DFT results

| compound | system | theory | remark | result |
|---|---|---|---|---|
| amorphous SiO2 with 4.1 OH per nm² | reaction O-H* + (O)2Ta(NMe2)3* → (O)3Ta(NMe2)2* + HNMe2 (later ligand exchange; following O-H* + Ta(NMe2)5 → O-Ta(NMe2)4* + HNMe2 and then O-H* + O-Ta(NMe2)4* → (O)2Ta(NMe2)3* + HNMe2; the grafted Ta is bonded to two O of the surface), 1.45 nm² cell | HSE06-D3(BJ)//r2SCAN+rVV10 | one patch of a glass that a learned potential made | E<sub>LUMO</sub> − E<sub>vac</sub> of the slab after reaction, with any gaseous byproduct removed -1.49 eV |
| Ge(111) surface with each topmost Ge atom bonded to one H atom | etch step (*Ge)Ge(OH)3 + H2O(g) → *GeH + Ge(OH)4(g) (H2O breaking the last Ge-Ge back bond), 1.25 nm² cell | r2SCAN+rVV10 | its k-points omit Γ, so the gap may be too wide | vacuum-referenced energy of the slab's lowest unoccupied state after reaction and desorption of any volatile product -3.20 eV |